Computed values

r2SCAN predicts that a Ga atom (with a share of the trapped electrons; neighbours O at 1.82, 1.88 and 1.90 Å; nearest metal Zn at 2.59 Å; 1.62 Å from the defect) at an O vacancy (charge 0; the missing O was bonded to 2 Ga and 1 Zn; nearest metals Zn at 1.3 Å, Ga at 1.6 Å, Ga at 1.7 Å, Ga at 3.5 Å and In at 3.8 Å) in low-density non-crystalline InGaZnO4 (mass density 4.75 g/cm³) (remark: not checked against measurements; a learned potential made the glass; with the core hole its sign may differ) has an initial-state Ga 1s binding-energy shift (relative to its element's mean in the defect-free film) of 0.18 eV and an initial-state Ga 1s binding-energy shift (relative to the same atom without the defect) of 0.53 eV.